When Ni₄CoAl₅ intermetallic (P4/mmm, #123) is calculated with SevenNet-0 (machine-learned potential) (remark: without LO-TO splitting), the top zone-centre optical mode is 313 cm⁻¹.
When Ti₂TaSi₂C₅ (P3m1, #156) is calculated with PBEsol (remark: without LO-TO splitting), the top zone-centre optical mode is 773 cm⁻¹.
We ran GFN1-xTB (tight binding) on Ga4AlInN6 (Cmmm) (+1.6% uniaxial strain along [001]) (remark: without LO-TO splitting) and found that its top zone-centre optical mode is 449 cm⁻¹.
We ran PBEsol on Nb₂Na₂Se₃O (P3m1, #156) (remark: without LO-TO splitting) and found that its top zone-centre optical mode is 475 cm⁻¹.
When Mn2Ni3 (R-3m) is calculated with MEAM (force field) (remark: without LO-TO splitting), the top zone-centre optical mode is 287 cm⁻¹.
We ran SevenNet-l3i5+D3(BJ) (machine-learned potential) on Al₂Tl₂Se₃Te (Pm, #6) (remark: without LO-TO splitting) and found that its top zone-centre optical mode is 393 cm⁻¹.
We ran PBEsol on MnTiCl₆ (manganese titanium chloride) (R-3, #148) (remark: without LO-TO splitting) and found that its top zone-centre optical mode is 320 cm⁻¹.
We ran MACE-MPA-0 (machine-learned potential) on Ni₉AuSn₂ intermetallic (P-3m1, #164) (remark: without LO-TO splitting) and found that its top zone-centre optical mode is 212 cm⁻¹.
We ran PET-MAD-S 1.6 (machine-learned potential) on CaLaIr4As4 (P4/mmm) (remark: without LO-TO splitting) and found that its top zone-centre optical mode is 256 cm⁻¹.
When Al₂In₂AsSb₃ (Fmm2, #42) is calculated with PET-OMat-S (machine-learned potential) (remark: without LO-TO splitting), the top zone-centre optical mode is 308 cm⁻¹.
We ran r2SCAN on KMgAsO4 (I-4) (remark: without LO-TO splitting) and found that its top zone-centre optical mode is 899 cm⁻¹.
When B₄Al₃NAs₆ (R3m, #160) is calculated with PET-OMat-S (machine-learned potential) (remark: without LO-TO splitting), the top zone-centre optical mode is 945 cm⁻¹.